First-principles data

Task: estimate the GFN1-xTB (tight binding) result for CuPt-ordered Ga2PAs in R3m.
Answer: volume 23.2 Å3/atom

Q: What does rev-vdW-DF2 give for SnSiC2 in Pmm2?
A: The volume is 15.3 Å3/atom.